According to DFT (LDA), the (11-20) YZrPSe surface (space group R3m) (slab thickness = 5.7 Å) has a density of states within about 0.2 eV of the Fermi level of 0.566 states/eV per atom.